Relaxed structures from a DFT study of W on Ga's site in GaAlAs2 (P-4m2)

They can include metastable forms and reference structures, such as a clean host or a free molecule. Learned potentials proposed many of the starting structures, and made any amorphous part.

A periodic cell (Al12As24Ga11W, charge -3, net moment 2 μB), relaxed in DD-RSH-CAM with forces of up to 0.13 eV/Å left:
48
Lattice="-4.0142 -8.0284 -5.6691 4.0142 -8.0284 5.6691 -8.0284 4.0142 5.6691" pbc="T T T"
Al -5.977 -6.013 -2.862
Al -2.016 -10.077 -2.822
Al -2.02 -6.001 -2.826
As -1.989 -8.034 -1.456
As -1.99 -12.097 -1.431
As -6.017 -8.012 -1.439
As -6.003 -4.001 -1.438
As -1.949 -3.996 -1.426
Ga -3.991 -8.029 -0.022
Ga -0.015 -8.034 0.01
Ga -8.038 -4.019 -0.03
Ga -3.98 -3.996 -0.025
Ga -0.017 -12.164 0.07
Ga 0.027 -3.926 0.082
As 0.029 -14.208 1.436
As 0.003 -10.067 1.376
As -4.008 -10.045 1.391
As -8.036 -6.031 1.422
As -4.017 -6.014 1.407
As -0.013 -6.015 1.398
As -8.043 -2.018 1.42
As -4 -2.019 1.442
As 0.038 -1.876 1.443
Al -6.004 -10.087 2.828
Al -1.994 -10.041 2.812
Al 1.99 -10.045 2.821
Al -6.03 -6.056 2.829
Al 1.99 -6.062 2.822
Al -2.013 -6.048 2.83
Al -6.027 -1.998 2.826
Al -1.953 -1.998 2.826
As -6.035 -12.061 4.246
As -6.065 -8.064 4.224
As -2.043 -8.051 4.236
As 1.958 -8.056 4.202
As -6.033 -4.026 4.221
As -2.026 -4.035 4.225
As -6.026 -0.002 4.239
Ga 0.006 -8.059 5.651
Ga -4.051 -8.041 5.655
Ga -4.02 -4.05 5.666
Ga 0.008 -4.05 5.654
Ga -4.005 -0.015 5.664
As 0.015 -6.05 7.079
As -4.017 -6.047 7.102
As -4.02 -2.029 7.083
Al -1.979 -6.01 8.506
W -4.066 -4.027 11.244

A periodic cell (Al12As24Ga11W, charge -2, net moment 1 μB), relaxed in DD-RSH-CAM with forces of up to 0.20 eV/Å left:
48
Lattice="-4.0142 -8.0284 -5.6691 4.0142 -8.0284 5.6691 -8.0284 4.0142 5.6691" pbc="T T T"
Al -2.023 -10.07 -2.813
Al -5.995 -6.03 -2.831
Al -2.012 -6.003 -2.814
As -1.986 -12.093 -1.433
As -6.017 -8.028 -1.423
As -1.996 -8.034 -1.443
As -6.036 -4.011 -1.434
As -1.985 -3.993 -1.426
Ga 0.008 -12.135 0.035
Ga -3.993 -8.026 -0.006
Ga -0.008 -8.038 0.006
Ga -8.07 -4.015 -0.026
Ga -4.01 -4.003 -0.016
Ga 0.006 -3.955 0.045
As 0.008 -10.068 1.381
As -4.004 -10.046 1.401
As -8.049 -6.028 1.426
As -4.013 -6.012 1.419
As -0.002 -6.02 1.398
As -8.048 -2.011 1.419
As -4.003 -2.021 1.437
As 0.008 -1.927 1.449
As 0.02 -14.151 1.454
Al -6.017 -10.079 2.806
Al -1.99 -10.045 2.817
Al -2 -6.05 2.829
Al -6.034 -6.046 2.823
Al -6.031 -2.002 2.82
Al -1.979 -2.012 2.849
As -6.065 -12.061 4.22
As -6.04 -8.064 4.208
As -1.994 -8.055 4.24
As 2.04 -8.053 4.213
As -6.036 -4.024 4.215
As -2.02 -4.044 4.233
As -6.034 0.002 4.225
Ga 0.053 -8.052 5.65
Ga -4.026 -8.044 5.642
Ga -4.029 -4.049 5.656
Ga 0.01 -4.043 5.657
Ga -4.021 -0.005 5.659
As -4.02 -6.05 7.08
As 0.018 -6.045 7.083
As -4.023 -2.025 7.061
Al -6.029 -6.025 8.482
Al -1.993 -6.017 8.481
Al -6.024 -2.047 8.483
W -4.03 -4.018 11.31

A periodic cell (Al12As24Ga11W, charge -1, net moment 2 μB), relaxed in DD-RSH-CAM with forces of up to 0.11 eV/Å left:
48
Lattice="-4.0142 -8.0284 -5.6691 4.0142 -8.0284 5.6691 -8.0284 4.0142 5.6691" pbc="T T T"
Al -2.007 -10.047 -2.793
Al -6.012 -6.019 -2.812
Al -1.997 -6.003 -2.8
As -1.986 -12.074 -1.424
As -6.018 -8.022 -1.414
As -1.998 -8.022 -1.423
As -6.033 -3.999 -1.423
As -1.988 -3.985 -1.422
Ga 0.006 -12.118 0.042
Ga -4 -8.016 0.005
Ga -0.002 -8.027 0.013
Ga -8.068 -4.008 -0.022
Ga -4.008 -3.998 -0.007
Ga 0.004 -3.95 0.043
As 0.006 -10.055 1.395
As -4.005 -10.032 1.415
As -8.049 -6.017 1.43
As -4.016 -6.006 1.428
As -0.004 -6.009 1.405
As -8.046 -2.001 1.418
As -4.006 -2.004 1.435
As 0.015 -14.13 1.486
As 0.009 -1.933 1.481
Al -6.027 -10.04 2.8
Al -1.992 -10.034 2.827
Al -6.035 -6.029 2.83
Al -2.002 -6.033 2.832
Al -6.032 -1.993 2.823
Al -2 -2.001 2.859
As -6.053 -12.043 4.187
As -6.041 -8.046 4.221
As -1.995 -8.038 4.243
As 2.032 -8.036 4.178
As -6.036 -4.01 4.221
As -2.014 -4.029 4.237
As -6.036 0.011 4.23
Ga -4.024 -8.033 5.645
Ga 0.046 -8.037 5.647
Ga -4.027 -4.029 5.652
Ga 0.01 -4.023 5.664
Ga -4.026 0.011 5.662
As -4.016 -6.033 7.076
As 0.018 -6.034 7.088
As -4.023 -2.01 7.063
Al -6.021 -6.029 8.475
Al -2.001 -6.024 8.474
Al -6.022 -2.008 8.477
W -4.026 -4.013 11.313

A periodic cell (Al12As24Ga11W, charge -1), relaxed in DD-RSH-CAM:
48
Lattice="-4.0142 -8.0284 -5.6691 4.0142 -8.0284 5.6691 -8.0284 4.0142 5.6691" pbc="T T T"
Al -2.01 -10.049 -2.83
Al -6.011 -6.011 -2.83
As -1.995 -12.052 -1.428
As -6.027 -8.021 -1.426
As -2 -8.021 -1.442
As -6.017 -4.005 -1.425
As -1.993 -4.01 -1.427
Ga 0.005 -12.071 0.021
Ga -4.004 -8.02 -0.011
Ga -0.007 -8.026 0.007
Ga -8.038 -4.012 -0.018
Ga -4.003 -4.004 0
Ga 0.001 -3.987 0.027
As 0.009 -14.097 1.426
As -4.001 -10.031 1.407
As 0.008 -10.04 1.413
As -8.031 -6.02 1.424
As -4.012 -6.017 1.427
As 0.001 -6.019 1.421
As -8.03 -2.005 1.415
As -4.014 -2.003 1.432
As 0.002 -1.957 1.428
Al -6.008 -10.043 2.82
Al -1.998 -10.036 2.827
Al 2.004 -10.046 2.828
Al -6.029 -6.026 2.83
Al -2.002 -6.028 2.836
Al 2.003 -6.023 2.83
Al -10.032 -1.987 2.833
Al -6.028 -2 2.827
Al -1.998 -2.012 2.844
As -6.045 -12.046 4.237
As -6.035 -8.035 4.222
As -2.015 -8.037 4.238
As 2.019 -8.038 4.238
As -6.031 -4.014 4.228
As -2.014 -4.024 4.244
As -6.032 -0.002 4.235
Ga -4.029 -8.029 5.657
Ga 0.006 -8.031 5.656
Ga -4.024 -4.021 5.667
Ga 0.01 -4.021 5.662
Ga -4.023 0.002 5.665
As -4.016 -6.029 7.089
As 0.007 -6.025 7.088
As -4.019 -2.007 7.085
Al -1.995 -6.024 8.496
W -4.025 -4.011 11.317

A periodic cell (Al12As24Ga11W, net moment 3 μB), relaxed in DD-RSH-CAM:
48
Lattice="-4.0142 -8.0284 -5.6691 4.0142 -8.0284 5.6691 -8.0284 4.0142 5.6691" pbc="T T T"
W -4.01 -8.024 -5.641
Al -1.989 -10.043 -2.792
Al -6.041 -6.017 -2.798
Al -1.985 -6.003 -2.796
As -1.998 -12.069 -1.424
As -6.019 -8.024 -1.413
As -1.997 -8.022 -1.421
As -6.056 -4.002 -1.413
As -2.01 -3.985 -1.415
Ga -4.003 -8.017 0.003
Ga -8.082 -4.01 -0.001
Ga -4.028 -4.005 0.003
Ga 0 -3.975 0.001
As 0.004 -10.059 1.404
As -4 -10.031 1.412
As -8.044 -6.02 1.427
As -4.016 -6.012 1.427
As -0.001 -6.004 1.411
As -8.043 -2 1.418
As -4.011 -2.005 1.432
As 0.003 -14.056 1.508
As 0 -1.997 1.505
Al -6.023 -10.029 2.786
Al -1.998 -10.041 2.829
Al -6.029 -6.026 2.829
Al -2.004 -6.025 2.83
Al -6.031 -2 2.824
Al -2.025 -2.009 2.872
As -6.057 -12.043 4.167
As -6.019 -8.046 4.22
As -1.973 -8.037 4.231
As 2.049 -8.03 4.177
As -6.031 -4.013 4.223
As -2.017 -4.03 4.245
As -6.032 0.011 4.225
Ga -4.001 -8.038 5.64
Ga -8.017 -8.072 5.664
Ga 0.051 -8.04 5.655
Ga -8.022 -4.013 5.674
Ga -4.027 -4.03 5.655
Ga 0.002 -4.018 5.666
Ga -4.026 0.01 5.66
As -4.016 -6.04 7.069
As 0.016 -6.033 7.079
As -4.017 -2.009 7.058
Al -6.015 -6.036 8.468
Al -2.005 -6.035 8.458
Al -6.01 -1.996 8.466
